Simulation summary

## Ta3NbW8 (Cm)
r²SCAN results
volume: 16.5 Å³ per atom

## Heusler FeCo2Ga, (110) facet, 6.0-Å-thick slab
GGA-PBEsol results
density of states within about 0.2 eV of the Fermi level: 0.861 states/eV per atom
spin polarisation near the Fermi level: -40.39 %
largest spin moment on one atom: 2.786 μB

## In2Al3P2As3 (Imm2, No. 44), neutral Al-on-P antisite defect (Al_P) (next to 4 Al), 30-atom cell, μi = μi(pure element)
HSE results
remark: doubtful: it includes the strain energy of another functional's geometry
formation energy: 4.10 eV

## TiNb2 (I4/mmm, No. 139), neutral vacant Ti site (Va_Ti), Nb-rich limit, 27-atom supercell
MS0 results
remark: doubtful: it includes the strain energy of another functional's geometry
formation energy: 2.55 eV

## NaCuF3 (Pnma, No. 62), (100) facet, 11.1-Å-thick slab
HSE results
mean distance to the nearest neighbour: 1.966 Å
distance between the film's outermost nuclei: 10.58 Å
shortest distance between two atoms: 1.839 Å

## PdTe (R-3m), Se substituting for Te, 1 in 14
PET-MAD-S 1.6 (machine-learned potential) results
remark: doubtful: it includes the strain energy of another functional's geometry
substitution energy: 0.18 eV

## Sc5Si2Te (Fmmm, No. 69), Te-site I (I_Te), 1 in every 4 substituted
r²SCAN results
density of states within about 0.4 eV of the Fermi level: 1.132 states/eV per atom

## Ca5Cu2In (Fmmm, No. 69), neutral vacant In site (Va_In), 32-atom cell, μi = μi(pure element)
vdW-DF2 results
remark: doubtful: it includes the strain energy of another functional's geometry
formation energy: 1.74 eV

## CoPdSi (P4/nmm), Ga substituting for Si, 1 in 8
r2SCAN+rVV10 results
remark: doubtful
spin polarisation near the Fermi level: -35.45 %
net spin moment of the cell: 5.502 μB

## ScZrN2 (R-3m, No. 166), (10-10) facet, 9.2-Å-thick slab
LDA results
remark: doubtful: it includes the strain energy of another functional's geometry
surface energy: 3.37 J/m²

## MoAs2 (C2/m, No. 12), Mo-site Si (Si_Mo), 1 in every 12 substituted
PET-OMat-S (machine-learned potential) results
substitution energy: 2.26 eV

## YPt4Ge, (001)-oriented slab, about 14 Å thick, orientation given in the ordered crystal's axes, with lanthanum in place of the outermost yttrium
WC results
work function: 2.94 eV

## CoNiCu2 (R3m, No. 160), neutral vacant Ni site (Va_Ni), 36-atom cell, μi = μi(pure element)
GGA-PBEsol results
formation energy: 1.81 eV

## Nb2RhCo2 (P4/mbm, No. 127)
SevenNet-0 (machine-learned potential) results
remark: without LO-TO splitting
highest zone-center phonon frequency: 284 cm⁻¹

## TiSiGe (Fdd2, No. 43), (010) facet, 10.8-Å-thick slab
WC results
density of states within about 0.2 eV of the Fermi level: 0.694 states/eV per atom

## double perovskite CaHe2ZrF6, (110) facet, 6.0-Å-thick slab
HSE12 results
computed smallest direct gap: 9.422 eV

## Fe2AlB2 (P4/mbm, No. 127), Al-site Cd (Cd_Al), 1 in every 6 substituted
PBEsol+DMFT results
largest lasting moment of a d shell in the paramagnet: 0.798 μB
largest instantaneous moment of a d shell: 1.804 μB

## SrMg4AgZn2 (R-3m), neutral Mg interstitial, 32-atom cell, from the pure elements
r²SCAN results
remark: doubtful
formation energy: 0.58 eV

## Y3Cu (P4/mmm, No. 123)
r2SCAN+SOC results
density of states within about 0.2 eV of the Fermi level: 1.406 states/eV per atom
mean Fermi velocity: 2.385 10⁵ m/s

## Zr3Pd4Ge2Si2 (C2/m, No. 12), Si-site Sb (Sb_Si), 1 in every 6 substituted
HSE results
density of states within about 0.4 eV of the Fermi level: 0.263 states/eV per atom

## YTaAl (P4/nmm), (100) surface, 4.1 Å film
HSE12 results
remark: doubtful: it includes the strain energy of another functional's geometry
surface energy: 1.66 J/m²

## PdAl4Si (R-3m, No. 166)
HSE results
computed band gap: 0.00 eV

## Nb2As3 (C2/m, No. 12)
PET-OMAD-S (machine-learned potential) results
formation energy: -0.45 eV per atom

## Ni9Al3C (P4/mmm), Pb substituting for Al (site 1 of 2), 16.7% Pb
GGA-PBEsol results
remark: doubtful: the average over energy may be far from the value at the Fermi level itself, and can even change the other way
density of states within about 0.4 eV of the Fermi level: 0.598 states/eV per atom